{"formula": "AlAs", "sg": "F-43m", "case": "B on Al's site at the antiphase boundary on (110), after sliding sideways from the ideal structure, charge 0", "xc": "r2SCAN meta-GGA", "distance from B to its nearest atom (on the site nearest the fault plane) [Å]": 2.171, "distance from B to its nearest atom (far from the fault) [Å]": 2.164, "relaxation volume (far from the fault) [Å³]": -20.9}
{"formula": "W", "sg": "Im-3m", "case": "interstitial B at the 1/2⟨111⟩ edge dislocation, Burgers vector 1/2⟨111⟩, line along ⟨112⟩, glide plane (110), one defect per 7.7 Å of line", "xc": "GGA-PBEsol", "distance from B to its nearest atom (at the core) [Å]": 2.19, "Löwdin charge of B (at the core) [e]": -0.85, "distance of its best site from the core's centre [Å]": 1.0, "excess Voronoi volume of its best site in the clean core [%]": 5.9}
{"formula": "Ge", "sg": "Fd-3m", "case": "B on Ge's site at the 90° Shockley partial, Burgers vector 1/6⟨112⟩, line along ⟨110⟩, glide plane (111), core structure: glide set, with the double-period reconstruction, one defect per 16.1 Å of line", "xc": "r2SCAN meta-GGA", "distance from B to its nearest atom (in the bulk, charge -1) [Å]": 2.15, "Löwdin charge of B (in the bulk, charge -1) [e]": -0.58}
{"formula": "SiC", "sg": "P6_3mc", "case": "B on C's site at the Si core of the Frank partial of vacancy type, 4H polytype, Burgers vector 1/4[0001], line along ⟨11-20⟩, fault plane (0001), lowest core structure found, one defect per 12.3 Å of line", "xc": "r2SCAN meta-GGA", "distance from B to its nearest atom (at the core, charge -1) [Å]": 1.96, "Löwdin charge of B (at the core, charge -1) [e]": -1.01, "distance of its best site from the core's centre (charge -1) [Å]": 2.8, "excess Voronoi volume of its best site in the clean core (charge -1) [%]": 19.3}
{"formula": "Si", "sg": "Fd-3m", "case": "B on Si's site at the 30° Shockley partial, Burgers vector 1/6⟨112⟩, line along ⟨110⟩, glide plane (111), core structure: glide set, with its core atoms paired along the line, one defect per 15.4 Å of line", "xc": "r2SCAN meta-GGA", "distance from B to its nearest atom (in the bulk, charge -1) [Å]": 2.08, "Löwdin charge of B (in the bulk, charge -1) [e]": -0.76}
{"formula": "Ru", "sg": "P6_3/mmc", "case": "interstitial B at the prismatic ⟨a⟩ edge dislocation, Burgers vector 1/3⟨11-20⟩, line along [0001], glide plane (1-100), one defect per 8.5 Å of line", "xc": "GGA-PBEsol", "distance from B to its nearest atom (at the core) [Å]": 2.02, "Löwdin charge of B (at the core) [e]": -0.80, "distance of its best site from the core's centre [Å]": 0.8, "excess Voronoi volume of its best site in the clean core [%]": 5.7}
{"formula": "Co", "sg": "P6_3/mmc", "case": "interstitial B at the basal ⟨a⟩ edge dislocation, Burgers vector 1/3⟨11-20⟩, line along ⟨1-100⟩, glide plane (0001), one defect per 8.7 Å of line", "xc": "RPBE", "distance from B to its nearest atom (in the bulk) [Å]": 1.91, "Löwdin charge of B (in the bulk) [e]": -1.14, "Hirshfeld moment of B (in the bulk) [μB]": 0.08}
{"formula": "Ta", "sg": "Im-3m", "case": "interstitial B at the 1/2⟨111⟩ edge dislocation, Burgers vector 1/2⟨111⟩, line along ⟨112⟩, glide plane (110), one defect per 8.0 Å of line", "xc": "GGA-PBEsol", "distance from B to its nearest atom (in the bulk) [Å]": 2.09, "Löwdin charge of B (in the bulk) [e]": -0.80}